DFT results

compound	space group	case	method	remark	result
bare β-Si3N4 (0001) surface	-	N atom (in C6H14NSi; bonded to 2 C and Si) of reacted SiH3(NiPr2) (split into C6H14NSi (on N and Si), H (on Si) and 2 × H (on N)), surface coverage 0.67 nm⁻²	r2SCAN+rVV10	the surface is metastable, as it has a lower form; other products may be lower	N–C bond length 1.47 Å; N–Si bond length 1.74 Å; vertical offset Δz from the highest non-H atom of the pre-adsorption surface 2.0 Å
a-InGaZnO (In:Ga:Zn = 1:3:6)	-	Zn atom (with a share of the trapped electrons; neighbours O at 1.95, 2.06 and 2.10 Å; nearest metal Zn at 2.42 Å; 2.85 Å from the defect) at interstitial H (charge -1; as a hydroxyl; nearest metals Zn at 2.6 Å, Zn at 2.7 Å, Zn at 2.9 Å, Ga at 3.0 Å and In at 3.2 Å)	r2SCAN	a learned potential made the glass; it may ionize in a larger cell; metals trap two of the electrons, and in HSE06 such forms are almost never as stable as charge +1	number of s electrons gained within the atom's sphere on introducing the defect 0.08
bcc Ta	-	v_Ta-mediated In_Ta diffusion, path: the lowest for long-range travel	r2SCAN	a rival form or path lies close; the same calculation in PBEsol missed its lab check	ΔP_min, lowest principal value of the transition-state elastic dipole tensor less the orientational average of the ground-state one (P > 0 for expansion) -3.7 eV; intermediate principal component of the activation elastic dipole, saddle point minus orientation-averaged ground state (positive if it expands the crystal) 2.1 eV; largest eigenvalue of ΔPij = Pij(saddle) − ⟨Pij(ground state)⟩ averaged over orientations (positive for lattice expansion) 2.4 eV
alpha-quartz SiO2	P3221	N on O's site next to interstitial Na, charge +1, spin 1/2, about C1 symmetry, nucleus: O with 2 Si at 1.60 to 1.62 Å, 2.68 Å from the atom with the most spin	r2SCAN on HSE06 geometries	in a test radical the isotropic part was over 25% off the all-electron value	isotropic ¹⁷O hyperfine constant A_iso -3.94 MHz; anisotropic ¹⁷O hyperfine coupling constant b (A∥ = a + 2b) -8.29 MHz